First-principles data

r²SCAN+rVV10 gives Tl6SeI5 (space group P1) (middle pair) a shortest Se···Se pair distance d_min of 4.311 angstrom. PBEsol gives Re₁₈SeN₅ (space group No. 1) (close pair) a shortest Se···Se pair distance d_min of 2.870 angstrom.